Calculated properties

formula & case & method & remark & electric quadrupole interaction constant C_Q(⁶⁷Zn) [MHz] \\
\hline
amorphous InGaZnO4 (cooled at 3 K/ps) & Zn atom (bonded to 4 O; 3.69 Å from the defect) at an O vacancy holding one H (charge +1; as H on metal; the missing O was bonded to 3 In and 1 Zn; nearest metals In at 2.1 Å, In at 2.1 Å, In at 2.5 Å, Zn at 2.7 Å and Ga at 3.1 Å) & HSE06 on r2SCAN geometries & such values missed their lab check; a learned potential made the glass & 18.7 \\